DFT results

| Formula | Symmetry | System | Method | Remark | Result |
|---|---|---|---|---|---|
| Mg16Zn16Te31S | Cmm2 | (111) surface | r²SCAN | - | surface energy σ 0.34 J/m2 |
| NdPt | Pnma | - | r²SCAN | 4f moments left out | net magnetic moment μ 0.00 μB per atom |
| cubic Sc12Co6Bi | Im-3 | - | r²SCAN | - | volumetric mass density 5.01 g/cm3; ΔE vs. competing phases 38 meV per atom; cohesion energy 4.42 eV per atom; DOS at EF 0.38 per eV per atom |
| hexagonal CsNbSe2 | P-6m2 | - | r2SCAN+rVV10 | - | E_f -1.14 eV per atom |
| orthorhombic CaPbGeO4 | Pnma | - | GGA-PBEsol | - | E_f -2.03 eV per atom |
| monoclinic HgCd4ZnTe2Se4 | C2 | - | r2SCAN+rVV10 | - | G-modulus 15 GPa; modulus of elasticity in tension 42 GPa |
| rhombohedral CdZnSn2O6 | R3 | - | r²SCAN | - | G-modulus 48 GPa; modulus of elasticity in tension 131 GPa |
| hexagonal Zn3BN3 (11-20) surface | P6_3/m | - | r²SCAN | - | surface energy σ 0.98 J/m2 |
| CuBF4 | Pbca | - | r2SCAN+rVV10 | - | volumetric mass density 3.72 g/cm3; ΔE vs. competing phases 85 meV per atom; cohesion energy 4.74 eV per atom |
| V3RuPd4 | Pmmm | - | r²SCAN | - | bulk modulus 191 GPa |
| Rh2GaAs | Pmn21 | - | r2SCAN+rVV10 | - | E_f -0.58 eV per atom |
| Sc2CBr | P63/mmc | - | r²SCAN | - | bulk modulus 88 GPa |